First-principles data

compound & space group & functional & remark & result \\
\hline
CuBS2 & #4 & r2SCAN & - & hole mass (at 23° from a) 1.5 m_e; hole mass (along b) 1.7 m_e; hole mass (at 23° from the normal to the ab plane) 2.4 m_e \\
nickel palladium germanide (Ni2PdGe2) & #6 & r2SCAN & - & width of hyperbolic range 0.00 eV; mean interband ε2 from 800 to 2500 nm 37 \\
CsKSnTeSe2 & P-1 & r²SCAN+rVV10 & - & formation energy -0.99 eV per atom \\
Cs3SbTe4 & #217 & r²SCAN+rVV10 & - & mean Bader basin volume (Cs) 40.8 Å³; mean Bader basin volume (Sb) 28.6 Å³; mean Bader basin volume (Te) 55.2 Å³ \\
Zr-Ta-Rh compound Zr2TaRh3 & #71 & r2SCAN & - & mean Bader basin volume (Zr) 14.0 Å³; mean Bader basin volume (Ta) 13.3 Å³; mean Bader basin volume (Rh) 21.4 Å³ \\
scandium molybdenum oxide (ScMo2O6) & #4 & HSE06 & - & calculated least direct gap 1.28 eV \\
rhodium iridium phosphide (RhIrP) & #216 & r2SCAN & - & plasma frequency 7.46 eV; rms Fermi velocity 10.5 ×10⁵ m/s; resistivity times mean free path 9.33 ×10⁻¹⁶ Ω m² \\
Sr3LaTe4 & Cmmm & r²SCAN+rVV10 & - & states at the Fermi level per eV per atom of its element (Sr 4d) 0.30; states at the Fermi level per eV per atom of its element (La 5d) 1.13; states at the Fermi level per eV per atom of its element (La 4f) 0.16; states at the Fermi level per eV per atom of its element (Te 5s) 0.002; states at the Fermi level per eV per atom of its element (Te 5p) 0.038 \\
barium strontium iridium oxide (Ba3SrIrO6) & #167 & r2SCAN & - & site moments (Ir) 0.47 μB \\
HfZrNi & Cm & r2SCAN & - & nearest neighbours (Ni–Ni) 2.53 Å; nearest neighbours (Hf–Ni) 2.57 Å; nearest neighbours (Zr–Ni) 2.59 Å \\
La8Cu2Zn & C2/m & r2SCAN & - & width of hyperbolic range 0.00 eV; mean interband ε2 from 800 to 2500 nm 54 \\
lithium tin iodide (LiSnI3) & #36 & r²SCAN+rVV10 & elastically unstable & density 4.37 g/cm³ \\